Simulation summary

Task: estimate the MACE-MPA-0 (machine-learned potential) result for ordered W0.5Mo0.5 [Cmmm] (uniaxial strain ε = +0.5% along [001]).
Answer: lowest optical-branch frequency at the BZ center (negative for an imaginary mode) 153.1 1/cm

Q: What does GGA-PBE give for ordered Hf0.25Zr0.75O2 [I-42m]?
A: The ΔHf is -3.45 eV per atom.

Q: What does r²SCAN give for Hf2Ti3NbN6 [C2/m] (+1% biaxial strain in the (001) plane)?
A: The average volume per atom is 10.6 Å3/atom.

Q: What does CHGNet 0.3.0 (machine-learned potential) give for WCrO6 (tungsten chromium oxide) [Fm-3m] (remark: without LO-TO splitting)?
A: The ω_max(Γ) is 828 1/cm.